optB88-vdW on rev-vdW-DF2 geometries gives an ordered monolayer of the phosphonic acid C12H27O3P (R-PO(OH)2 → RPO3* + H2, R = dodecyl) on bare (111)-oriented nickel surface (4.81 molecules per nm², 1 per cell) (remark: not checked against measurements; uncertain by about 0.2 μB) a spin moment change Δms of the FM slab on coating of 0.7 μB per molecule.